Q: What does HSE06 give for interstitial H near the interface of Al2O3 on cation-terminated In0.5Ga0.5As(001) (7.3 Å into the In0.5Ga0.5As from interface 1, the upper cation-terminated (001) face of In0.5Ga0.5As against Al2O3, bonded to 1 As at charge +1, bonded to 1 Ga at charge -1) (remark: one site in one model; a metastable level; this method missed its lab check)?
A: The thermodynamic charge transition level ε(0/-1) referenced to the In0.5Ga0.5As valence band maximum is 0.44 eV, the trap level (0/-1) below EC of In0.5Ga0.5As is 0.08 eV, the (0/-1) charge transition level above the VBM of amorphous Al2O3 is 2.84 eV and the conduction band minimum of amorphous Al2O3 minus the (0/-1) charge transition level is 2.59 eV.